YMnAlS4 (space group Imma), for T = 300 K by r2SCAN meta-GGA => phonon thermal conductivity along the a axis 3.8 W/(m K), κ_ph ∥ b 3.9 W/(m K), c-axis lattice thermal conductivity 3.6 W/(m K)